{"compound": "two-atom system of uncharged Y and Tl in free space", "system": "for the lowest-energy unrestricted determinant found", "method": "scalar-relativistic r²SCAN", "excess of α over β electrons at an interatomic distance of 1.4 Å": 2, "excess of α over β electrons at an interatomic distance of 1.5 Å": 2, "excess of α over β electrons at an interatomic distance of 1.6 Å": 2, "excess of α over β electrons at an interatomic distance of 1.8 Å": 2, "excess of α over β electrons at an interatomic distance of 2 Å": 2}